Computed values

reaction Ru(PF3)5(g) + 15/2 H2(g) + 5 NH3(g) → Ru(s) + 5/2 N2(g) + 5 PH3(g) + 15 HF(g)
functional: optB88-vdW//rev-vdW-DF2
remark: this method missed its lab check, putting depositions too far uphill
E_elec(products) − E_elec(reactants): 13.88 eV
reaction Gibbs energy at 200 °C with all gaseous species at partial pressures of 1 bar: 6.18 eV
reaction Gibbs energy at 300 °C with all gaseous species at partial pressures of 1 bar: 4.70 eV
reaction Gibbs energy at 400 °C with all gaseous species at partial pressures of 1 bar: 3.23 eV

Rh [Fm-3m], Ni on Rh's site
functional: PBEsol on r2SCAN geometries
remark: not checked against measurements
E_sol(Ni) vs. bulk Ni: 0.27 eV

cubic OsZr [Pm-3m], at the r2SCAN equilibrium geometry
functional: HSE06 + Boltzmann transport with a constant mean free path
remark: not checked against measurements
orbital MR (B ⊥ I, Bλ = 100 T nm, three-axis average): 1.1 %
orbital MR (B ⊥ I, Bλ = 1000 T nm, three-axis average): 51 %
orbital contribution to the longitudinal magnetoresistance at Bλ = 100 T nm, averaged over x, y and z: 0.14 %
orbital contribution to the longitudinal magnetoresistance at Bλ = 1000 T nm, averaged over x, y and z: 2.0 %

Ge DB (back bonds: 2 Ge, 1 O) + Cl near the Al2O3/Ge(001) interface, at a depth of 0.8 Å in Ge, measured from interface 1 between its upper (001) face and Al2O3
functional: hybrid DFT (HSE06)
remark: one site in one model
total spin moment in charge state 0: 0.00 Bohr magnetons
nearest-neighbor distance of the Cl atom, to Ge, charge state 0: 2.194 Å
IAO partial charge on Cl (charge state 0): -0.23 e